DFT results

At the DFT (PBE) level, LaPtSi3 [Fmm2] shows an atomic volume of 18.5 A^3/atom.
At the DFT (PBEsol) level, Pb₂Si₃Ge₅ [Imm2, no. 44] shows an atomic volume of 24.7 A^3/atom.
According to r2SCAN+SOC, GaSb [P4/nmm, no. 129] (remark: doubtful: it relaxed to a cell whose proportions differ from the given one's by over 8%) has an atomic volume of 26.8 A^3/atom.
At the r2SCAN meta-GGA level, LaRhGe₃ [I4mm, no. 107] shows an atomic volume of 19.8 A^3/atom.
At the r2SCAN+D3(BJ) level, HfZrSi₂O₈ [Pm, no. 6] shows an atomic volume of 10.6 A^3/atom.
At the DFT (PBEsol) level, Co3Au [Pm-3m] shows an atomic volume of 12.1 A^3/atom.
According to PET-OMat-S (machine-learned potential), PdNiBiSb [P3m1, no. 156] has an atomic volume of 20.4 A^3/atom.
At the DFT (PBEsol) level, Ru₃Al [Immm, no. 71] shows an atomic volume of 13.4 A^3/atom.
At the DFT (PBEsol) level, Cd2SeS [P-4m2] shows an atomic volume of 26.5 A^3/atom.
According to DFT (PBE), spinel LiTi₂S₄ has an atomic volume of 18.7 A^3/atom.
According to MACE-MPA-0 (machine-learned potential), PtRhNiAl₃ [P4mm, no. 99] has an atomic volume of 13.4 A^3/atom.
At the DFT (PBE) level, ScIn₃Al₂N₆ [Cm, no. 8] shows an atomic volume of 14.1 A^3/atom.